DFT results

Q: What does ωB97M-V//r2SCAN+rVV10 give for SiCl₄ on unpassivated Si(111) (2×2) with adatoms and rest atoms (coverage 0.65 per nm², reacted: split into SiCl3 (on Si) and Cl (on Si), 1 Si-Cl bond opened) (remark: the same calculation in r2SCAN+rVV10 missed its lab check; other products may be lower)?
A: The reactive adsorption energy from the gas (negative if exothermic) is -2.65 eV.

Q: What does r2SCAN meta-GGA give for a C_Al center in aluminium nitride (ground-state structure at each charge state q) (remark: not checked against measurements)?
A: The lowest principal value of the elastic dipole (positive if it expands the crystal) (charge -1, Fermi level at the valence band top) is -15.4 eV, the middle principal value of the elastic dipole (positive if it expands the crystal) (charge -1, Fermi level at the valence band top) is -9.7 eV and the highest principal value of the elastic dipole (positive if it expands the crystal) (charge -1, Fermi level at the valence band top) is 7.0 eV.

Q: What does HSE06 on r2SCAN geometries give for an extra Sb atom in amorphous SiO2 (charge +2, Fermi level at mid-gap, mean over cells' lowest sites) (remark: not checked against measurements; a learned potential made the glass)?
A: The solution energy (against a free Sb atom) is 1.93 eV.

Q: What does transition-state theory on HSE06-D3(BJ)//r2SCAN+rVV10 give for the reaction O-SiMe3* + NH3 → O-H* + SiMe3(NH2) (inhibitor's displacement; following O-H* + SiMe3(NMe2) → O-SiMe3* + HNMe2; the grafted Si is bonded to one O of the surface) on low-cristobalite SiO₂(101) with 4.9 single silanol groups per square nanometre (surface cell area 1.63 nm²) (remark: not checked against measurements; a higher saddle may lie on the way)?
A: The log10 of the rate of crossing the barrier in s⁻¹ (from the gas at 1 Torr, per free site, 100 °C) is -15.3, the log10 of the rate of crossing the barrier in s⁻¹ (from the gas at 1 Torr, per free site, 200 °C) is -11.8, the log10 of the rate of crossing the barrier in s⁻¹ (from the gas at 1 Torr, per free site, 300 °C) is -9.4, the log10 of the rate of crossing the barrier in s⁻¹ (from the gas at 1 Torr, per free site, 400 °C) is -7.8, the log10 of the rate constant of crossing the barrier in s⁻¹ (from the adsorbed state, 100 °C) is -13.2 and the log10 of the rate constant of crossing the barrier in s⁻¹ (from the adsorbed state, 200 °C) is -7.9.

Task: estimate the DFT (PBEsol) result for the band of the symmetric N-H stretch of weakly hydrogen-bonded NH2 bonded to Si (the lower in wavenumber of 2 such; 2 modes per cell) at the reacting site after the step N-H* + MoCl5 → N-MoCl4* + HCl on β-Si3N4(0001) with 6.0 NH2 and 6.0 NH per nm² (1.5 nm² cell) (remark: not checked against measurements; the product may have lower forms).
Answer: infrared intensity (per cell, field normal to the surface) 58 km/mol

Q: What does r2SCAN meta-GGA give for a Ca_Si center in ordered Ge₀.₂₅Si₀.₇₅ (P4̄m2) (ordered alloy, Wyckoff position 2g with 2 Si and 2 Ge neighbors at an average distance of 2.38 Å) (remark: this charge state isn't settled)?
A: The distance from the Ca atom to its nearest neighbour, Si (charge 0) is 2.82 Å and the displacement of the Ca atom from the lattice site (charge 0) is 0.98 Å.

Task: estimate the ωB97M-V//r2SCAN+rVV10 result for the reaction Mg(Me2amd)* + Cl* + H(Me2amd)(g) → Mg(Me2amd)2* + HCl(g) (Me2amd = N,N'-dimethylacetamidinate) at a top Mg atom (originally bonded to 5 Cl) on MgCl₂(101̄4) facet (surface unit cell of 1.56 nm²) (remark: not checked against measurements).
Answer: reaction energy of the ligand's uptake 0.42 eV

Q: What does r2SCAN-D4//ωB97X-D3(BJ) give for the gas-phase dissociation IrCp(thf) → Ir(thf) + Cp (thf: tetrahydrofuran) (remark: not checked against measurements; includes a large, rough spin-orbit shift; a ground state's spin is unsure)?
A: The bond dissociation energy at 0 K is 3.52 eV.

Q: What does LC-ωPBE-D3(BJ)/SMD//B3LYP-D4 give for the aqueous cleavage of the Ge-O bond of GeCl(OH)2-OGeH3 (a cluster model of GeO2) by HF2⁻ (3 further explicit waters, etchant at 1 mol/L, associative path) (remark: this method missed its lab check)?
A: The Gibbs energy of the reactant complex relative to the separated reactants (25 °C) is 13.7 kJ/mol, the Gibbs energy of the first transition state relative to the separated reactants (Ge-F forms, 25 °C) is 32.3 kJ/mol, the Gibbs energy of the first intermediate relative to the separated reactants (adduct, 25 °C) is 7.6 kJ/mol, the Gibbs energy of the second transition state relative to the separated reactants (H transfer, 25 °C) is 27.5 kJ/mol, the Gibbs energy of the second intermediate relative to the separated reactants (adduct, 25 °C) is 23.0 kJ/mol and the Gibbs energy of the third transition state relative to the separated reactants (Ge-O breaks, 25 °C) is 33.8 kJ/mol.

Task: estimate the ωB97M-V//r2SCAN+rVV10 result for GeH4 adsorbed on 4H-SiC(0001), with one OH on each top Si atom (coverage 1.02 per nm², intact) (remark: not checked against measurements; an idealized termination).
Answer: adsorption energy (negative if bound) -0.22 eV

Q: What does r2SCAN+rVV10 give for SiH₄ on clean monoclinic WO₃(001) (0.92 intact molecules per nm²) (remark: not checked against measurements; at best metastable, as a reacted form is lower in r2SCAN+rVV10)?
A: The adsorption energy (negative if bound) is -0.49 eV.

Q: What does ωB97X-D3(BJ) give for gaseous RhOI2⁺ (triplet, rearranged, cation of: diiodooxorhodium)?
A: The zero-point energy is 0.106 eV.

Q: What does ωB97M-V/SMD//B3LYP-D4 give for attack of H₂O₂ on the oxidized tantalum nitride surface model TaO(OH)₂-NHTaO(OH)₂ in water that cleaves Ta–N and leaves O–O intact (3 extra explicit H2O, [etchant] = 1 M, incoming ligand coordinates to the metal first) (remark: this method missed its lab check; no saddle was found, so a constrained structure stands in for it; includes the metal's uptake of water; the metal may hold too few waters; forms with a further bridge, which can be much lower, were left out)?
A: The Gibbs energy of the third transition state relative to the separated reactants (Ta-N breaks, 25 °C) is -61.4 kJ/mol.

Task: estimate the r2SCAN+rVV10//rev-vdW-DF2 result for CH₃CH₂CHCH₂(ads) → CH₃CHCHCH₂(ads) + H(ads) on the Mo(110) surface (remark: not checked against measurements).
Answer: reaction energy (each species adsorbed separately) -0.68 eV

Q: What does scalar-relativistic r2SCAN give for the O + Pb system (two neutral atoms in free space) (for the lowest state found, signed by the polarity of the lead end)?
A: The dipole moment (0.5 Å apart) is 2.18 D, the dipole moment (0.6 Å apart) is 2.67 D, the dipole moment (0.7 Å apart) is -1.02 D, the dipole moment (0.8 Å apart) is -1.01 D, the dipole moment (0.9 Å apart) is -0.95 D and the dipole moment (1 Å apart) is -0.78 D.

Task: estimate the optB88-vdW//rev-vdW-DF2 result for MoF₂/MoSi₂(101̄1) (hexagonal phase, Si termination) (remark: the same calculation in rev-vdW-DF2 missed its lab check).
Answer: formation energy (against Mo(s), HF(g) and H2(g)) -1.70 eV